ωB97M-V//ωB97X-D3(BJ) predicts that gaseous TaCl2Br⁻ (quartet, anion of: bromodichlorotantalum) has an E_elec(S = 1/2) − E_elec(S = 3/2) of 0.15 eV.
ωB97M-V//ωB97X-D3(BJ) gives gaseous Co(tBu-dad) (name: (1,4-di-tert-butyl-1,4-diazabutadiene)cobalt) (remark: the doublet is spin-contaminated, so the true gap may differ much; a ground state's spin is unsure) an E_elec(S = 1/2) − E_elec(S = 3/2) of -0.03 eV.
PBE0-D3(BJ)//ωB97X-D3(BJ) gives gaseous PtS⁺ (quartet, cation of: platinum monosulfide) (remark: the doublet is spin-contaminated, so the true gap may differ much) an E_elec(S = 1/2) − E_elec(S = 3/2) of 0.16 eV.
B2GP-PLYP-D3(BJ)//ωB97X-D3(BJ) gives gaseous Ta(NH2)⁺ (quartet, cation of: amidotantalum) (remark: the doublet is spin-contaminated, so the true gap may differ much; a ground state's spin is unsure) an E_elec(S = 1/2) − E_elec(S = 3/2) of 0.17 eV.
B2GP-PLYP-D3(BJ)//ωB97X-D3(BJ) predicts that gaseous ZrCp(OH)⁻ (quartet, anion of: (cyclopentadienyl)(hydroxo)zirconium) (remark: a ground state's spin is unsure) has an E_elec(S = 1/2) − E_elec(S = 3/2) of 0.03 eV.
B2GP-PLYP-D3(BJ)//ωB97X-D3(BJ) predicts that gaseous FeH2(CO)4⁺ (quartet, rearranged, cation of: tetracarbonyldihydridoiron) (remark: a ground state's spin is unsure) has an E_elec(S = 1/2) − E_elec(S = 3/2) of -0.33 eV.
ωB97M-V//ωB97X-D3(BJ) gives gaseous PdO(OH) (name: hydroxooxopalladium) (remark: the doublet is spin-contaminated, so the true gap may differ much) an E_elec(S = 1/2) − E_elec(S = 3/2) of 0.29 eV.
PBE0-D3(BJ)//ωB97X-D3(BJ) predicts that gaseous IrF⁻ (quartet, anion of: iridium monofluoride) has an E_elec(S = 1/2) − E_elec(S = 3/2) of 0.30 eV.
B2GP-PLYP-D3(BJ)//ωB97X-D3(BJ) predicts that gaseous TaMeCl (name: chloro(methyl)tantalum) (remark: the doublet is spin-contaminated, so the true gap may differ much; a ground state's spin is unsure) has an E_elec(S = 1/2) − E_elec(S = 3/2) of 0.03 eV.
B2GP-PLYP-D3(BJ)//ωB97X-D3(BJ) predicts that gaseous W(OMe)2⁻ (quartet, anion of: dimethoxotungsten) (remark: the ion is at best metastable) has an E_elec(S = 1/2) − E_elec(S = 3/2) of 0.09 eV.
B2GP-PLYP-D3(BJ)//ωB97X-D3(BJ) predicts that gaseous PdOCl (name: chlorooxopalladium) (remark: the doublet is spin-contaminated, so the true gap may differ much) has an E_elec(S = 1/2) − E_elec(S = 3/2) of 0.36 eV.
ωB97M-V//ωB97X-D3(BJ) gives gaseous CoBr⁻ (quartet, anion of: cobalt monobromide) (remark: the doublet is spin-contaminated, so the true gap may differ much; a ground state's spin is unsure) an E_elec(S = 1/2) − E_elec(S = 3/2) of 0.36 eV.
PBE0-D3(BJ)//ωB97X-D3(BJ) predicts that gaseous MoO(NMe2) (name: (dimethylamido)oxomolybdenum) (remark: the doublet is spin-contaminated, so the true gap may differ much) has an E_elec(S = 1/2) − E_elec(S = 3/2) of 0.58 eV.
B2GP-PLYP-D3(BJ)//ωB97X-D3(BJ) predicts that gaseous RhOCl⁻ (quartet, anion of: chlorooxorhodium) (remark: the doublet is spin-contaminated, so the true gap may differ much) has an E_elec(S = 1/2) − E_elec(S = 3/2) of 0.32 eV.